| Compound | Symmetry | System | Theory | Remark | Result | observed |
|---|---|---|---|---|---|---|
| LiLaYC$_3$O$_9$F | P3m1, #156 | - | GGA-PBEsol | - | average high-frequency dielectric constant 3.245; mean long-wavelength refractive index 1.801; birefringence Δn (n$_e$ − n$_o$) -0.198 | - |
| Ba$_2$CN$_2$Br$_2$ | C2/m, #12 | - | GGA-PBEsol | - | average high-frequency dielectric constant 3.503; mean long-wavelength refractive index 1.872 | - |
| hawleyite (cadmium sulfide) | - | +6.75% [001]/[110] shear strain | PBEsol+D3(BJ) | doubtful | average high-frequency dielectric constant 6.473; mean long-wavelength refractive index 2.544 | unstrained CdS (hawleyite, F-43m): refractive index = 2.5 (at 589 nm); unstrained CdS (zincblende, F-43m): electronic permittivity = 5.27 |
| InAlTe$_3$ | Cc, #9 | - | GGA-PBEsol | doubtful | average high-frequency dielectric constant 10.31; mean long-wavelength refractive index 3.210 | - |
| Cs$_3$RbAu$_2$As$_2$ | Pm, #6 | constrained to the Cs$_3$RbAu$_2$Sb$_2$ lattice | r²SCAN | doubtful | average high-frequency dielectric constant 6.133; mean long-wavelength refractive index 2.477 | - |
| Cs2PoCl6 | Fm-3m | - | r²SCAN | - | average high-frequency dielectric constant 3.027; mean long-wavelength refractive index 1.740; birefringence Δn (n$_e$ − n$_o$) 0.000 | refractive index = 1.86 (cubic, at 589 nm) |
| Cd$_2$BeZnS$_2$Se$_2$ | Pm, #6 | - | r²SCAN+D3(BJ)-ATM | - | average high-frequency dielectric constant 5.731; mean long-wavelength refractive index 2.394 | - |
| HgPbCl6 | R-3 | - | AK13 | doubtful | average high-frequency dielectric constant 4.619; mean long-wavelength refractive index 2.149 | - |
| scheelite LuNbO4 | I41/a | +1% biaxial strain in the (001) plane, other dimensions held | r²SCAN+D3(BJ)-ATM | - | average high-frequency dielectric constant 4.548; mean long-wavelength refractive index 2.133; birefringence Δn (n$_e$ − n$_o$) -0.085 | - |
| Be$_2$CdZnSe$_4$ | P3m1, #156 | - | AM05 | doubtful | average high-frequency dielectric constant 6.707; mean long-wavelength refractive index 2.590 | - |
| beta-gallium nitride | - | - | GGA-PBEsol | - | average high-frequency dielectric constant 6.011; mean long-wavelength refractive index 2.452; birefringence Δn (n$_e$ − n$_o$) 0.000 | electronic permittivity = 5.35 (zinc blende, single crystal, 300 K), refractive index = 2.3 (zincblende, at 1550 nm) |
| SrSbO$_3$ | R$\bar{3}$, #148 | - | GGA-PBEsol | - | average high-frequency dielectric constant 6.166; mean long-wavelength refractive index 2.483 | - |